{"formula": "HfO2 (polar orthorhombic, No. 29) doped with La and Ta on 6.25% and 6.25% of the cation sites respectively", "case": "(001) film at 0% biaxial strain, one quasi-random Hf28La2Ta2O64 cell, uniform polarization reversal through the tetragonal structure", "xc": "PBEsol", "remark": "not checked against measurements; the tetragonal structure is distorted", "switching barrier [meV per formula unit]": 52.1, "energy of the reversed state relative to the start, with the dopants left in place [meV per formula unit]": -6.0, "spontaneous polarization (half the charge switched along c) [μC/cm²]": 51.8}
{"formula": "rock salt magnesium oxide", "case": "S_O defect, charge +3, spin 1/2, about C1 symmetry, nucleus: S with 1 O at 1.69 Å and 6 Mg at 2.20 to 2.74 Å, part of the defect and with the most spin", "xc": "DD-PBE0 on HSE06 geometries", "remark": "this charge is never the stable one", "net spin on the atom (in its Voronoi cell) [electrons]": 0.390}
{"formula": "hydroxylated bixbyite In2O3(111) with 3.4 bridging OH/nm²", "case": "reaction O-In(acac)2* + H2O → O-In(OH)(acac)* + Hacac (co-reactant's ligand exchange; following O-H* + In(acac)3 → O-In(acac)2* + Hacac; the grafted In is bonded to one O and one OH of the surface), 1.78 nm² cell", "xc": "rev-vdW-DF2//r2SCAN+rVV10", "remark": "r2SCAN+rVV10 missed its lab check on barriers; a higher saddle may lie on the way; a lower path may exist; the barrier may be largely the molecule's release from another site", "activation barrier (from the adsorbed state) [eV]": 1.34, "transition-state energy (relative to the separated reactants) [eV]": 0.23, "reverse barrier (from the adsorbed products) [eV]": 0.46, "overall barrier (largest rise from any state to a later one, desorption included) [eV]": 2.13}
{"formula": "the reaction Ru(C2H5)Cp(CO)2* → Ru(C2H4)Cp(CO)2* + H* on Ru(0001) precovered with 7.5 NH per nm²", "case": "1.59 nm² cell", "xc": "optB88-vdW//rev-vdW-DF2", "remark": "the same calculation in rev-vdW-DF2 missed its lab check on clean surfaces' barriers; the layer has a lower arrangement that the search missed", "activation barrier from the adsorbed reactant [eV]": 1.22}